Computed values

1. glassy (SiO2)0.579(GeO2)0.328(Al2O3)0.093: DFT-r2SCAN (remark: a learned potential made the glass) static dielectric constant 4.883